Calculated properties

eta2-CuAl, (100) top surface, current along [010], single crystal with fully diffuse surfaces by r2SCAN + a Boltzmann size-effect model (remark: not checked against measurements; its bulk resistivity comes from a calculation that missed its lab check) => square-wire resistivity at 295 K and 5 nm linewidth 25.6 uOhm cm, square-wire resistivity at 295 K and 10 nm linewidth 14.8 uOhm cm, square-wire resistivity at 295 K and 20 nm linewidth 9.26 uOhm cm
tetragonal tin monophosphide, (111) top surface, current in that plane and perpendicular to [1-10], single crystal with fully diffuse surfaces by r2SCAN + a Boltzmann size-effect model (remark: not checked against measurements; its bulk resistivity comes from a calculation that missed its lab check) => square-wire resistivity at 295 K and 5 nm linewidth 234 uOhm cm, square-wire resistivity at 295 K and 10 nm linewidth 135 uOhm cm, square-wire resistivity at 295 K and 20 nm linewidth 86.1 uOhm cm
LuGe2 (space group Cmcm), (101) top surface, current along [10-1], single crystal with fully diffuse surfaces by r2SCAN + a Boltzmann size-effect model (remark: not checked against measurements; its bulk resistivity comes from a calculation that missed its lab check) => square-wire resistivity at 295 K and 5 nm linewidth 33.9 uOhm cm, square-wire resistivity at 295 K and 10 nm linewidth 26.6 uOhm cm, square-wire resistivity at 295 K and 20 nm linewidth 22.9 uOhm cm
Pd5AgP (space group P4/mmm), (101) top surface, current along [010], single crystal with fully diffuse surfaces by r2SCAN + a Boltzmann size-effect model (remark: not checked against measurements; its bulk resistivity comes from a calculation that missed its lab check) => square-wire resistivity at 295 K and 5 nm linewidth 33.1 uOhm cm, square-wire resistivity at 295 K and 10 nm linewidth 21.0 uOhm cm, square-wire resistivity at 295 K and 20 nm linewidth 14.7 uOhm cm
SrAg2Si2 (space group I4/mmm), (100) top surface, current along [010], single crystal with fully diffuse surfaces by r2SCAN + a Boltzmann size-effect model (remark: not checked against measurements; its bulk resistivity comes from a calculation that missed its lab check) => square-wire resistivity at 295 K and 5 nm linewidth 48.0 uOhm cm, square-wire resistivity at 295 K and 10 nm linewidth 29.7 uOhm cm, square-wire resistivity at 295 K and 20 nm linewidth 20.4 uOhm cm
B2 PdCu (space group Pm-3m), averaged over orientations, single crystal with fully diffuse surfaces by r2SCAN+SOC + a Boltzmann size-effect model (remark: not checked against measurements; its bulk resistivity comes from a calculation that missed its lab check) => square-wire resistivity at 295 K and 5 nm linewidth 24.5 uOhm cm, square-wire resistivity at 295 K and 10 nm linewidth 14.4 uOhm cm, square-wire resistivity at 295 K and 20 nm linewidth 9.19 uOhm cm, square-wire resistivity at 295 K and 50 nm linewidth 5.94 uOhm cm
LiAg2Al (space group Fm-3m), averaged over orientations, single crystal with fully diffuse surfaces by r2SCAN+SOC + a Boltzmann size-effect model (remark: not checked against measurements; its bulk resistivity comes from a calculation that missed its lab check) => square-wire resistivity at 295 K and 5 nm linewidth 21.8 uOhm cm, square-wire resistivity at 295 K and 10 nm linewidth 13.3 uOhm cm, square-wire resistivity at 295 K and 20 nm linewidth 8.98 uOhm cm, square-wire resistivity at 295 K and 50 nm linewidth 6.37 uOhm cm
L21 LuCu2In, (001) top surface, current along [110], single crystal with fully diffuse surfaces by r2SCAN + a Boltzmann size-effect model (remark: not checked against measurements; its bulk resistivity comes from a calculation that missed its lab check) => square-wire resistivity at 295 K and 5 nm linewidth 46.0 uOhm cm, square-wire resistivity at 295 K and 10 nm linewidth 29.3 uOhm cm, square-wire resistivity at 295 K and 20 nm linewidth 21.0 uOhm cm
Ti3AlC2 (space group P63/mmc), averaged over orientations, single crystal with fully diffuse surfaces by RPBE + a Boltzmann size-effect model (remark: not checked against measurements; its bulk resistivity comes from a calculation that missed its lab check) => square-wire resistivity at 295 K and 5 nm linewidth 104 uOhm cm, square-wire resistivity at 295 K and 10 nm linewidth 68.0 uOhm cm, square-wire resistivity at 295 K and 20 nm linewidth 49.6 uOhm cm, square-wire resistivity at 295 K and 50 nm linewidth 38.9 uOhm cm
L10 PtZn, (111) top surface, current in that plane and perpendicular to [1-10], single crystal with fully diffuse surfaces by r2SCAN + a Boltzmann size-effect model (remark: not checked against measurements; its bulk resistivity comes from a calculation that missed its lab check) => square-wire resistivity at 295 K and 5 nm linewidth 15.0 uOhm cm, square-wire resistivity at 295 K and 10 nm linewidth 9.37 uOhm cm, square-wire resistivity at 295 K and 20 nm linewidth 6.29 uOhm cm
BaAg5 (space group P6/mmm), (10-10) top surface, current along [0001], single crystal with fully diffuse surfaces by r2SCAN + a Boltzmann size-effect model (remark: not checked against measurements; its bulk resistivity comes from a calculation that missed its lab check) => square-wire resistivity at 295 K and 5 nm linewidth 24.7 uOhm cm, square-wire resistivity at 295 K and 10 nm linewidth 18.2 uOhm cm, square-wire resistivity at 295 K and 20 nm linewidth 15.2 uOhm cm
YCo2B2 (space group I4/mmm), averaged over orientations, single crystal with fully diffuse surfaces by r2SCAN+SOC + a Boltzmann size-effect model (remark: not checked against measurements; its bulk resistivity comes from a calculation that missed its lab check) => square-wire resistivity at 295 K and 5 nm linewidth 44.7 uOhm cm, square-wire resistivity at 295 K and 10 nm linewidth 28.5 uOhm cm, square-wire resistivity at 295 K and 20 nm linewidth 20.3 uOhm cm, square-wire resistivity at 295 K and 50 nm linewidth 15.6 uOhm cm
L12 scandium trialuminide, averaged over orientations, single crystal with fully diffuse surfaces by r2SCAN + a Boltzmann size-effect model (remark: not checked against measurements; its bulk resistivity comes from a calculation that missed its lab check) => square-wire resistivity at 295 K and 5 nm linewidth 31.5 uOhm cm, square-wire resistivity at 295 K and 10 nm linewidth 18.9 uOhm cm, square-wire resistivity at 295 K and 20 nm linewidth 12.4 uOhm cm, square-wire resistivity at 295 K and 50 nm linewidth 8.51 uOhm cm
B2 ScCu, (111) top surface, current along [10-1], single crystal with fully diffuse surfaces by r2SCAN + a Boltzmann size-effect model (remark: not checked against measurements; its bulk resistivity comes from a calculation that missed its lab check) => square-wire resistivity at 295 K and 5 nm linewidth 41.4 uOhm cm, square-wire resistivity at 295 K and 10 nm linewidth 31.6 uOhm cm, square-wire resistivity at 295 K and 20 nm linewidth 26.9 uOhm cm
antifluorite diiridium phosphide, (111) top surface, current in that plane and perpendicular to [10-1], single crystal with fully diffuse surfaces by r2SCAN + a Boltzmann size-effect model (remark: not checked against measurements; its bulk resistivity comes from a calculation that missed its lab check; the lattice has imaginary phonons at 295 K in one or more functionals) => square-wire resistivity at 295 K and 5 nm linewidth 22.0 uOhm cm, square-wire resistivity at 295 K and 10 nm linewidth 12.9 uOhm cm, square-wire resistivity at 295 K and 20 nm linewidth 8.32 uOhm cm
FeB-type titanium monosilicide, (110) top surface, current along [001], single crystal with fully diffuse surfaces by r2SCAN + a Boltzmann size-effect model (remark: not checked against measurements; its bulk resistivity comes from a calculation that missed its lab check) => square-wire resistivity at 295 K and 5 nm linewidth 78.2 uOhm cm, square-wire resistivity at 295 K and 10 nm linewidth 49.2 uOhm cm, square-wire resistivity at 295 K and 20 nm linewidth 34.3 uOhm cm